Simulation summary

## Sr2SnS3 [C2/c]
r²SCAN results
atomic volume: 26.8 Å³ per atom